First-principles data

Q: What does HSE06 give for the (101) face of ordered InAs0.5Sb0.5 [P4/nmm] (film 8.5 angstroms in thickness) (remark: doubtful: it includes the strain energy of another functional's geometry)?
A: The specific surface energy is 0.35 J m⁻².